Calculated properties

ordered In0.875Al0.125As (R3m, rhombohedral), neutral indium-site vacancy (V_In) (site 5 of 7), 48 atoms per supercell, pure elements as reference; SevenNet-0 (machine-learned potential); formation enthalpy: 1.87 eV
MnAu5Cu2 (Pbam), neutral Au-on-Cu antisite, 32-atom cell, from the pure elements; PBEsol; formation enthalpy: 0.12 eV
CaFe4Si4Zr (P4/mmm, tetragonal), neutral zirconium-site vacancy (V_Zr), 40 atoms per supercell, pure elements as reference; SevenNet-l3i5 (machine-learned potential); formation enthalpy: 4.34 eV
Ca4GeS5 (I4); PBEsol; ΔE_f: -1.81 eV atom⁻¹
WMo4S4Se6, sheet; PBEsol (remark: doubtful); E_vac − E_CBM: 3.99 eV
GaS (R-3m), V substituting for S, 25% V; r²SCAN+D3(BJ) (remark: doubtful: the moment doesn't fit the electron count, so bands are partly filled on this k-mesh); M_tot per cell: 1.796 μ_B; maximum local spin moment: 1.702 μ_B
HfOZr (P3m1, trigonal), (11-20) slab, 6.5 Å slab; r2SCAN; vacuum work function: 2.94 eV
Cu2HgSnTe4 (I-42m, tetragonal), tin-site chromium (Cr_Sn), on 1 of 4 sublattice sites; PBEsol; energy of substitution: 1.14 eV
YBr3 (yttrium bromide) (R-3, rhombohedral), ultrathin sheet, 4L; r²SCAN+D3(BJ)-ATM; cleavage energy E_cl: 0.15 J m-2
Cu2LaZn10 (P-1, triclinic); HSE03; density of states N(E) averaged over approximately E_F ± 0.4 eV: 0.292 states/eV per atom
AgBSe2 (I-42d, tetragonal), (110) slab, 6.0 Å slab; HSE06; ionization potential: 6.03 eV
Ge4Ni3Pt (Pm, monoclinic), nickel-site copper (Cu_Ni) (site 2 of 3), doped with 8.33% copper; HSE06; density of states N(E) averaged over approximately E_F ± 0.4 eV: 0.243 states/eV per atom
GeYZr (P4/nmm, tetragonal); PBEsol; atomic volume: 22.4 Å³ per atom
HfSn3O8 (P2), neutral Cu interstitial, 24-atom cell, from the pure elements; HSE06 (remark: doubtful: it includes the strain energy of another functional's geometry); formation enthalpy: 4.35 eV
HfNb11 (Cmmm, orthorhombic), (010) slab, 20.9 Å slab; PBEsol; vacuum work function: 4.64 eV
La6GaSb2 (P-62m), (10-10) surface, 22.1 Å film; HSE06 (remark: doubtful: it includes the strain energy of another functional's geometry); specific surface energy: 0.75 J m-2